First-principles data

Within r2SCANh, LaP2 (space group Cc, monoclinic) is found to have an enthalpy of formation of -1.31 eV atom⁻¹.

PdTeI2 (space group P2_1/m, monoclinic) was studied in r2SCAN+rVV10, where its enthalpy of formation equals -0.27 eV atom⁻¹.